Formula  Space group  Functional  Shear modulus [GPa]  Young's modulus [GPa]
Zn4GaAlAs2Se4  C2  DFT (r2SCAN)  34  88
tetragonal strontium vanadium oxide Sr₂VO₄  I4/mmm  r2SCAN+U  78  196
CsTa6Si6N15F  P-6  DFT (r2SCAN)  43  108
Co19Si8B4  C2  DFT (r2SCAN)  106  277